First-principles data

Q: What does HSE06 give for the (Sb_Si–C_Si) defect complex in diamond cubic Si (charge 0, spin 1/2, about C3v symmetry, nucleus: Sb with 3 Si at 2.57 to 2.58 Å and 1 C at 2.58 Å, part of the defect, 2.58 Å from the atom with the most spin) (remark: the isotropic part lacks core polarization)?
A: The isotropic ¹²¹Sb hyperfine coupling a is 2937 MHz and the axial ¹²¹Sb hyperfine coupling b (A∥ = a + 2b) is 43.5 MHz.